When SiMe4 adsorbed on TiN(111), with a full layer of O in the places of the next N, and H on one O in three (undissociated, 1.08 molecules/nm²) is calculated with vdW-DF2 (remark: not checked against measurements; an idealized termination), the E_ads (negative for stable adsorption) is -0.47 eV.
We ran RPBE-D3//r2SCAN+rVV10 on HfCp2Cl2 adsorbed on hydroxylated α-Al2O3(0001), with 15.3 bridging OH per nm² (undissociated, 0.73 molecules/nm²) (remark: not checked against measurements) and found that its E_ads (negative for stable adsorption) is -1.02 eV.
We ran RPBE-D3//r2SCAN+rVV10 on tBuCOOH adsorbed on amorphous HfO2 with 6.7 OH per nm² (undissociated, 0.84 molecules/nm²) (remark: not checked against measurements; one small patch, and a learned potential made the glass; at best metastable, as a reacted form is lower in r2SCAN+rVV10) and found that its E_ads (negative for stable adsorption) is -1.27 eV.
When acetic acid adsorbed on bare β-Si3N4(0001) (undissociated, 0.67 molecules/nm²) is calculated with RPA+rSE@PBEsol//r2SCAN+rVV10 (remark: not checked against measurements; the surface is metastable, as it has a lower form; at best metastable, as a reacted form is lower in r2SCAN+rVV10), the E_ads (negative for stable adsorption) is -2.74 eV.
We ran vdW-DF2 on MoO2Cl2 on clean Ru(0001) (undissociated, 0.99 molecules/nm²) (remark: the same calculation in r2SCAN+rVV10 missed its lab check; partly dissociated, with a bond stretched by over 18%; at best metastable, as a reacted form is lower in r2SCAN+rVV10) and found that its E_ads (negative for stable adsorption) is -1.99 eV.
When H2O on the clean bixbyite Y2O3(111) surface (undissociated, 0.52 molecules/nm²) is calculated with RPA+rSE@PBEsol//r2SCAN+rVV10 (remark: not checked against measurements; at best metastable, as a reacted form is lower in r2SCAN+rVV10), the E_ads (negative for stable adsorption) is -0.95 eV.
We ran r2SCAN+rVV10//rev-vdW-DF2 on adsorbed Co(CH2CHCH2)(CO)3 on Co/Si-terminated CoSi(100) (remark: the same calculation in rev-vdW-DF2 missed its lab check; the energy of spin polarization is rev-vdW-DF2's; some starts fell apart, so it may be short-lived; the slab's lower magnetic state isn't used) and found that its adsorption energy (negative values indicate binding) is -2.34 eV and its E_f (vs. Co(s), CH4(g), H2O(g), H2(g)) is 8.08 eV.
We ran rev-vdW-DF2 on (CH3)3CNH2 on Si-terminated hexagonal MoSi2(10-11) (remark: this method missed its lab check) and found that its adsorption energy (negative values indicate binding) is -1.24 eV and its formation energy E_f with respect to gaseous CH4, NH3 and H2 is 1.36 eV.
When AlHBr2 on the Al-terminated (110) surface of Al3Ti is calculated with optB88-vdW//rev-vdW-DF2 (remark: the same calculation in rev-vdW-DF2 missed its lab check), the adsorption energy (negative values indicate binding) is -2.07 eV and the formation energy E_f with respect to solid aluminum and gaseous HBr and H2 is -3.94 eV.
When Zr(NMe2)4 adsorbed on hydroxylated hexagonal La2O3(0001), with 10.0 OH per nm² (undissociated, 0.83 molecules/nm²) is calculated with rev-vdW-DF2//r2SCAN+rVV10 (remark: not checked against measurements; one of several forms of this termination; the surface is metastable, as it has a lower form), the E_ads (negative for stable adsorption) is -1.72 eV.
We ran rev-vdW-DF2//r2SCAN+rVV10 on AlCl3 adsorbed on OH-terminated Si(111), with one OH on each top Si atom (undissociated, 0.87 molecules/nm²) (remark: not checked against measurements; an idealized termination; counts from the monomer, though the vapour can be largely dimers) and found that its E_ads (negative for stable adsorption) is -1.79 eV.
When SiH2(NHtBu)2 adsorbed on hydroxylated monoclinic ZrO2(-111), with 4.5 bridging OH per nm² (undissociated, 0.75 molecules/nm²) is calculated with rev-vdW-DF2//r2SCAN+rVV10 (remark: not checked against measurements; a bond of the surface opens), the E_ads (negative for stable adsorption) is -1.46 eV.
When AlH3 adsorbed on Al-terminated Al3Ta(110) is calculated with optB88-vdW//rev-vdW-DF2 (remark: the same calculation in rev-vdW-DF2 missed its lab check), the adsorption energy (negative values indicate binding) is -2.09 eV and the formation energy with respect to solid Al and gas-phase H2 is -0.88 eV.
We ran optB88-vdW//rev-vdW-DF2 on adsorbed PF3 on Co/Si-terminated CoSi2(110) (remark: the same calculation in rev-vdW-DF2 missed its lab check) and found that its adsorption energy (negative values indicate binding) is -1.47 eV and its formation energy E_f with respect to gaseous HF, PH3 and H2 is -3.01 eV.
We ran RPBE//rev-vdW-DF2 on the cyclic fragment cyclo[CH2CH2CH2CHCH] on Ni-terminated δ-Ni2Si(100), indexed with b < a < c (remark: the same calculation in rev-vdW-DF2 missed its lab check) and found that its adsorption energy (negative values indicate binding) is -0.53 eV and its ΔE_form (ref. CH4(g) and H2(g)) is 4.84 eV.
When NO adsorbed on dehydrated a-SiO2 with strained, exposed Si sites and a free OH density of 1.4 nm⁻² (undissociated, 0.69 molecules/nm²) is calculated with HSE06-D3//r2SCAN+rVV10 (remark: the same calculation in r2SCAN+rVV10 missed its lab check; one small patch, and a learned potential made the glass; the surface is metastable, as it has a lower form), the E_ads (negative for stable adsorption) is -0.22 eV.
When Cr(CO)6 on clean Rh(111) (undissociated, 1.01 molecules/nm²) is calculated with r2SCAN+rVV10 (remark: this method missed its lab check; at best metastable, as a reacted form is lower in r2SCAN+rVV10), the E_ads (negative for stable adsorption) is -0.59 eV.
When benzene adsorbed on bare Ge(100), with buckled dimers (p(2×2)) (undissociated, 0.78 molecules/nm²) is calculated with ωB97M-V//r2SCAN+rVV10 (remark: the same calculation in r2SCAN+rVV10 missed its lab check), the E_ads (negative for stable adsorption) is -0.87 eV.
We ran RPBE-D3//r2SCAN+rVV10 on AlCl3 adsorbed on hydroxylated tetragonal SrTiO3(001), SrO-terminated, with 3.3 OH bridging two Sr and 3.3 lattice OH per nm² (undissociated, 0.83 molecules/nm²) (remark: not checked against measurements; the real surface's reconstruction is left out; counts from the monomer, though the vapour can be largely dimers; the surface is metastable, as it has a lower form) and found that its E_ads (negative for stable adsorption) is -3.54 eV.
When the Al(CH3)F2/Mo(110) adsorption system is calculated with r2SCAN+rVV10//rev-vdW-DF2 (remark: the same calculation in rev-vdW-DF2 missed its lab check; some starts fell apart, so it may be short-lived), the adsorption energy (negative values indicate binding) is -2.15 eV and the E_f (vs. Al(s), CH4(g), HF(g), H2(g)) is -4.17 eV.
We ran rev-vdW-DF2 on Cr(CO)6 on p(2×2)-O/Ir(111), 0.25 ML O in fcc hollows (undissociated, 0.98 molecules/nm²) (remark: not checked against measurements; at best metastable, as a reacted form is lower in r2SCAN+rVV10) and found that its E_ads (negative for stable adsorption) is -0.51 eV.
When atomic Cl adsorbed on Si-terminated C54-TiSi2(111) precovered with 10.3 Cl per nm² (supercell area of 1.36 nm²) is calculated with rev-vdW-DF2 (remark: this method missed its lab check on clean surfaces; the surface itself rearranges; the layer rearranges into a lower form than its reference; the layer has a lower arrangement that the search missed; may include a further rebuilding of the surface), the adsorption energy (negative values indicate binding) is -2.91 eV and the adsorption energy difference from the bare surface (positive if weaker) is 0.39 eV.
When the W(CO)6/W(110) adsorption system is calculated with optB88-vdW//rev-vdW-DF2 (remark: the same calculation in rev-vdW-DF2 missed its lab check), the adsorption energy (negative values indicate binding) is -0.50 eV and the E_f (vs. W(s), CH4(g), H2O(g), H2(g)) is 10.33 eV.
When SiCl4 on clean Cu(111) (undissociated, 1.14 molecules/nm²) is calculated with rev-vdW-DF2 (remark: the same calculation in r2SCAN+rVV10 missed its lab check; at best metastable, as a reacted form is lower in r2SCAN+rVV10), the E_ads (negative for stable adsorption) is -0.38 eV.